When Ca2Si5N8 (Cc) is calculated with hybrid DFT (HSE06), the calculated band gap is 4.69 eV. Experimentally, it has an optical gap of 4.44 eV (monoclinic). We ran DFT (r2SCAN) on a (103)-oriented N3 Sc2 Zr1 surface (Immm) and found that its adsorption energy of intact H2O (r²SCAN) is -0.65 eV. We ran DFT (r2SCAN) on a (011)-oriented O32 W1 Zr15 surface (P1) (remark: may be polar) and found that its γ_surf is 1.48 J/m². When Ba1 Ir2 (P6/mmm) is calculated with DFT (r2SCAN), the net magnetic moment μ is 0.00 μB per atom. We ran r2SCAN+U on Ba(VO)2(PO4)2 (Cc) (remark: the magnetic order is undecided) and found that its maximum atomic magnetic moment μ_max is 0.73 Bohr magnetons, its μ_0M_s is 0.00 T and its energy of the lowest non-ferromagnetic order relative to the ferromagnetic state is -1 meV per magnetic atom. When Ge1 Se3 Si1 (C2/m) is calculated with vdW-DF3-opt2, the net magnetic moment μ is 0.00 μB per atom. When Th2S3-type titanium(III) oxide is calculated with GW (G0W0 from r2SCAN), the calculated band gap is 0.55 eV. When Ti2O3 (corundum, R-3c) is measured, the band gap is 0.1 eV (approximate, low-temperature insulating phase). We ran DFT (r2SCAN) on LaFeAsO (P4/nmm) and found that its modulus of elasticity in shear is 46 GPa and its Young's modulus is 116 GPa. When N5 Sc4 Ti1 (C2/m) is calculated with DFT (r2SCAN), the formation energy per atom is -2.14 eV/atom. We ran DFT (r2SCAN) on interstitial Co in Lu2O3 (Ia-3) and found that its Co binding energy (one added atom) is -4.46 eV, its change in cell volume induced by one extra cobalt atom is 11.6 Å^3 and its net cell magnetic moment change ΔM for one added Co atom is 1 Bohr magnetons. We ran DFT (r2SCAN) on Au7 Ca13 (R-3) and found that its average volume per atom is 33.5 Å³/atom. When As1 La4 Te3 (Cmmm) is calculated with r2SCAN+rVV10, the elongation of the equilibrium crystal habit is 1.01, the equilibrium crystal shape (ECS) flatness is 1.011, the dominant facet family's share of the equilibrium crystal shape (ECS) area is 67 %, the weighted surface energy γ̄ (Wulff shape) is 0.66 J/m², the formation energy at a particle size of 5 nm is -1.674 eV/atom and the Wulff shape sphericity Ψ is 0.81. When Al1 As1 S1 Zn1 (Pmn21) is calculated with hybrid DFT (HSE06), the formation energy per atom is -0.79 eV/atom. When Ag2 Cu1 Ta1 Te4 (P-42m) is calculated with hybrid DFT (HSE06), the calculated band gap is 1.82 eV. When Bi16 Mg7 O48 Y1 (Fmmm) (without spin polarization) is calculated with r2SCANh, the average volume per atom is 12.8 Å³/atom. When Mo2 Rh1 Ti8 (C2/m) is calculated with DFT (r2SCAN), the elongation of the equilibrium crystal habit is 1.02, the equilibrium crystal shape (ECS) flatness is 1.01, the dominant facet family's share of the equilibrium crystal shape (ECS) area is 18.7 %, the weighted surface energy γ̄ (Wulff shape) is 2.17 J/m², the formation energy at a particle size of 5 nm is 0.075 eV/atom and the Wulff shape sphericity Ψ is 0.96.